{"compound": "amorphous mixed oxide of indium, gallium and zinc in the atomic proportions 5:1:6", "system": "O atom (bonded to 3 In and 1 Zn at 2.05 to 2.37 Å), sample 5, generated by quenching, no defect introduced", "method": "HSE06 on r2SCAN geometries", "remark": "such values missed their lab check; a learned potential made the glass", "¹⁷O QCC (C_Q) [MHz]": 2.34}
{"compound": "antipolar Pbca-ZrO₂ with 6.25% of the host cations replaced by silicon and 6.25% by cerium", "system": "zero external stress, random alloy modelled by one Zr₂₈Si₂Ce₂O₆₄ SQS", "method": "r2SCAN+rVV10", "Q_Bader(Si), mean [e]": 3.27, "Q_Bader(Zr), mean [e]": 2.69, "Q_Bader(Ce), mean [e]": 2.41, "Q_Bader(O), mean [e]": -1.35}
{"compound": "alpha-alumina", "space_group": "R3̄c", "system": "Ga dopant on an Al site next to a C dopant on an O site (Ga_{Al}–C_{O}), charge 0, spin 1, about C1 symmetry, nucleus: O with 4 Al at 1.85 to 2.05 Å, 2.59 Å from the atom with the most spin", "method": "PBEsol on HSE06 geometries", "¹⁷O A_iso [MHz]": -10.9, "anisotropic ¹⁷O hyperfine coupling constant b (A∥ = a + 2b) [MHz]": -4.76, "oxygen-17 quadrupole coupling constant (QCC) [MHz]": 2.17, "N↑ − N↓ in the atom's Voronoi cell [electrons]": 0.058}
{"compound": "monoclinic hafnium oxide", "space_group": "P2₁/c", "system": "Pd dopant on a Hf site (Pd_{Hf}), charge +1, spin 1/2, about C1 symmetry, nucleus: O with 3 Hf at 2.03 to 2.16 Å, 2.94 Å from the atom with the most spin", "method": "DD-PBE0 on HSE06 geometries", "¹⁷O A_iso [MHz]": -3.99, "anisotropic ¹⁷O hyperfine coupling constant b (A∥ = a + 2b) [MHz]": -5.19, "oxygen-17 quadrupole coupling constant (QCC) [MHz]": -1.13, "N↑ − N↓ in the atom's Voronoi cell [electrons]": 0.029}
{"compound": "α-cristobalite SiO2(101) with 4.9 single silanols per nm²", "system": "C atom (in C4H9O2Sb; bonded to H, O and C) of the adsorbed product of the step O-Sb(OEt)2* + H → O-Sb(OEt)(OCHMe)* + H2 (earlier: Sb(OEt)3 binds at O-H and loses OEt as EtOH), coverage 0.61 per nm²", "method": "r2SCAN ΔSCF on r2SCAN+rVV10 geometries", "remark": "its lab check passed, but had no case like this; the product may have lower forms; less sure, as electrons probably drifted into a level that the hole pulls down; about the mean of a spin-split line", "BE(C 1s) relative to E_vac of the surface prior to adsorption (single-line experimental calibration) [eV]": 291.13}
{"compound": "amorphous HfO2 on monolayer MoS2", "system": "Mo atom (bonded to 5 S at 2.36 to 2.39 Å; 2.4 Å from the defect's centre; 3.0 Å into the monolayer MoS2 from the other interface) at an S vacancy (charge 0; 1.5 Å into the monolayer MoS2 from the interface) in a stack", "method": "HSE06 ΔSCF on HSE06+D3(BJ) geometries", "remark": "atoms' shifts narrowly missed their lab check; one small model of the interface", "Mo 3d binding-energy shift relative to the defect-free monolayer MoS₂ mean line [eV]": -0.13}
{"compound": "O-vacancy defect near the interface between Al₂SiO₅ and GaN(0001)", "system": "2.4 Å into the amorphous Al2SiO5 from interface 1, the Ga face, (0001), of GaN against Al2SiO5, total charge 0, reaction: Si-Si + H2 → Si-H + H-Si", "method": "HISS", "remark": "one path at one site in one model; the reactants have a lower arrangement; not checked against measurements", "E_IS − E(site⁰) − E(H₂, gas) [eV]": 1.16}
{"compound": "ZrSiO4", "space_group": "I41/amd", "system": "N on O's site next to Y on Zr's site, charge 0, spin 1, about Cs symmetry, nucleus: Zr with 7 O at 2.06 to 2.30 Å and 1 N at 2.26 Å, 2.26 Å from the atom with the most spin", "method": "PBEsol on HSE06 geometries", "remark": "the isotropic part lacks core polarization", "⁹¹Zr anisotropic hyperfine coupling constant b (A∥ = a + 2b) [MHz]": 0.34}
{"compound": "amorphous-phase InGaZnO₄", "system": "Zn atom (bonded to 5 O; 2.29 Å from the defect) at an O vacancy holding one H (charge -1; as H on metal; the missing O was bonded to 1 In and 2 Ga; nearest metals Ga at 1.7 Å, Ga at 1.8 Å, In at 2.4 Å, Zn at 2.8 Å and Zn at 3.2 Å)", "method": "HSE06 on r2SCAN geometries", "remark": "such values missed their lab check; a learned potential made the glass; metals trap two of the electrons, and in HSE06 such forms are almost never as stable as charge +1", "⁶⁷Zn NQCC (C_Q) [MHz]": -19.3}
{"compound": "the transition state of the gas-phase silylation Ni(Me-amd)2 + Si2H6 → Ni(Me-amd)(SiH3) + SiH3N(C(CH3)(NCH3))(CH3)", "system": "singlet path, step 2 of 2; Me-amd: N,N'-dimethylacetamidinate", "method": "ωB97X-D3(BJ)", "remark": "spin-contaminated", "separation of the silicon and nitrogen atoms between which the reaction forms a bond [angstrom]": 2.29, "Si–N Mayer BO (bond made in the reaction)": 0.35}
{"compound": "gas-phase reaction Ti(N(CH3)2)4 + SiH3NHSiH3 → Ti(N(SiH3)2)(N(CH3)2)3 + HN(CH3)2", "system": "second reactant: a molecular model of an imide bridge; surface modeled: silicon nitride", "method": "r2SCAN-D4//ωB97X-D3(BJ)", "remark": "not checked against measurements; one step's saddle wasn't found in DFT", "ΔH_TS (298 K, singlet, step 2 of 2, vs. separated reactants) [kJ/mol]": 21.9}
{"compound": "GaF₃(011̄2) plus one GaF₃ unit", "system": "reaction Ga(HCOO)2* + F* + HCOOH(g) → Ga(HCOO)3* + HF(g) at the added Ga atom (originally bonded to 6 F), 2.01 nm² supercell", "method": "HSE06-D3(BJ)//r2SCAN+rVV10", "remark": "not checked against measurements; a state is an ion pair, not a neutral adsorbed molecule; a state may be metastable", "reaction energy of ligand uptake [eV]": 0.01}
{"compound": "4H-silicon carbide", "space_group": "P6₃mc", "system": "Si self-interstitial (Siᵢ), 4H polytype, charge +1, spin 1/2, about C1 symmetry, nucleus: Si with 3 C at 1.84 to 1.86 Å and 6 Si at 2.31 to 2.36 Å, part of the defect, 2.36 Å from the atom with the most spin", "method": "HSE06", "remark": "this charge is never the stable one; probably depends on the cell's size; sensitive to the k-mesh; the isotropic part lacks core polarization", "weakest principal silicon-29 hyperfine coupling [MHz]": -17.5, "²⁹Si A-tensor principal component of second-largest magnitude [MHz]": -18.5, "largest-magnitude principal value of the ²⁹Si hyperfine tensor [MHz]": -26.4}
{"compound": "otherwise uncovered (112̄0) surface of InN", "system": "reaction H2O(g) + H* → OH* + H2(g) (exchange with a surface group; the molecule's H atom bonds to the surface group's H atom, and the rest of the molecule stays on the surface) at a surface In atom, 1.40 nm² supercell", "method": "r2SCAN+rVV10", "zero-point vibrational energy (ZPVE) correction to the adsorption energy of the reactant before it reacts [eV]": 0.10, "zero-point vibrational contribution to the energy of reaction, from isolated reactants to isolated products [eV]": -0.11}
{"compound": "near-interface V_O–F defect in the Al₂O₃/GaN(0001) stack", "system": "GaN(0001)/a-Al₂O₃, Ga face, interface 1, distance 2.7 Å into a-Al₂O₃", "method": "HISS", "remark": "one site in one model; a nearby site is lower; a lower state of another sort isn't counted; not checked against measurements", "BE w.r.t. free F atom (positive = bound, E_F at GaN CB edge) [eV]": 6.11}
{"compound": "vitreous Y₂O₃", "system": "reaction Y-O + NH3 → Y-NH2 + H-O of one molecule with one Y-O bond, one bond selected for low E_TS, r = 2.19 Å, CN(attacked Y) = 6 O, CN(leaving O) = 3 Y, θ(Y–O–Y) = 113° and 124° relative to the bond", "method": "transition-state theory on r2SCAN+rVV10", "remark": "not checked against measurements; a learned potential made the glass; other bonds change too; the search is unsure in glasses with a metal; the attacked bond doesn't fully break; no tunnelling or back reaction", "log10 of the first-order rate constant in s⁻¹ at 400 °C for a molecule adjacent to the bond": 12.1, "log10 of the first-order rate constant in s⁻¹ at 900 °C for a molecule adjacent to the bond": 12.6}
{"compound": "Al₇BN₈", "space_group": "Cm", "system": "interstitial Si (Siᵢ), ordered alloy, chemical potentials referenced to the elemental phases", "method": "HSE06", "remark": "a lower state may be missing; not converged with the cell's size; not checked against measurements", "defect formation energy ΔH_D,q (q = -2, E_F = E_V) [eV]": 11.86}
{"compound": "decomposition of Si₃H₈* to SiH₃SiHSiH₃* + H* over silicon-terminated tetragonal WSi₂(112) with preadsorbed oxygen (12.9 atoms/nm²)", "system": "supercell area of 1.24 nm²", "method": "harmonic transition-state theory on RPBE//rev-vdW-DF2", "remark": "the surface itself rearranges; may include a further rebuilding of the surface", "log10 of the reverse rate coefficient in s⁻¹ per surface site at 300 °C, for unit coverages of the reacting species": -2.8, "base-10 logarithm of the reaction probability per incident gas molecule at 300 °C, if not blocked by the layer": -22.4}
{"compound": "HCOO adsorbed on Ir(111) precovered with 2.5 Me-amd per nm²", "system": "1.61 nm² cell, Me-amd: N,N'-dimethylacetamidinate", "method": "rev-vdW-DF2", "remark": "this method missed its lab check on clean surfaces; the clean surface's cell may differ in width", "change in adsorption energy relative to the clean surface (positive = weaker binding) [eV]": 0.01}
{"compound": "AlInP₂", "space_group": "P4̄m2", "system": "Ta dopant on an In site (Ta_{In})", "method": "HSE06", "Ta–P nearest-neighbour bond length for charge +2 [angstrom]": 2.39, "off-centre displacement of the Ta atom at charge +2 [angstrom]": 0.03, "Ta–P nearest-neighbour bond length for charge +1 [angstrom]": 2.43, "off-centre displacement of the Ta atom at charge +1 [angstrom]": 0.01, "Ta–P nearest-neighbour bond length for charge 0 [angstrom]": 2.45, "off-centre displacement of the Ta atom at charge 0 [angstrom]": 0.01}
{"compound": "amorphous In-Ga oxide (In:Ga = 1:1)", "system": "In atom (bonded to 5 O; 3.78 Å from the defect) at interstitial H (charge +1; as a hydroxyl; nearest metals Ga at 2.5 Å, In at 2.6 Å, In at 2.9 Å, Ga at 3.1 Å and Ga at 3.2 Å)", "method": "r²SCAN", "remark": "not checked against measurements; a learned potential made the glass; without the cell's charged background, about 0.2 eV higher per unit of positive charge; with the core hole its sign may differ", "initial-state contribution to the In 1s binding energy shift from the average over In atoms in the defect-free film [eV]": 0.22, "initial-state In 1s core-level binding energy shift relative to the same atom in the defect-free structure [eV]": 0.02}
{"compound": "a-InZnO (In:Zn = 1:1)", "system": "In atom (with a share of the trapped electrons; neighbours O at 2.22, 2.27, 2.29 and 2.58 Å; H at 2.02 Å; nearest metal Zn at 2.79 Å; 1.53 Å from the defect) at an O vacancy with one H 2.3 Å away (charge -1; as H on metal; the missing O was bonded to 1 In and 3 Zn; the metals nearest to the vacant site are In at 1.5 Å, Zn at 1.7 Å, Zn at 1.9 Å, Zn at 2.4 Å and Zn at 3.4 Å)", "method": "r²SCAN", "remark": "such values missed their lab check, which had only other elements; a learned potential made the glass; it may ionize in a larger cell; metals trap two of the electrons, and in HSE06 such forms are almost never as stable as charge +1", "¹¹⁵In quadrupolar coupling constant C_Q [MHz]": 201, "η (EFG)": 0.53}
{"compound": "clean GaN(101̄0)", "system": "ordered monolayer of the alcohol C18H38O (R-OH → RO* + H*, R = octadecyl, H* on a surface anion), 2-molecule cell, 2.43 molecules/nm²", "method": "optB88-vdW on rev-vdW-DF2 geometries", "remark": "this kind of calculation missed its lab check; such changes were mostly too negative", "work function shift relative to the uncoated surface, from the vacuum potential step in the absence of band bending [eV]": -0.26}
{"compound": "amorphous Ga-Zn oxide (Ga:Zn = 1:2)", "system": "O atom (bonded to 3 Ga at 1.87 to 1.89 Å), defect-free, quenched sample 3", "method": "r²SCAN", "remark": "such values missed their lab check; a learned potential made the glass", "¹⁷O QCC (C_Q) [MHz]": 6.15, "η (EFG)": 0.07}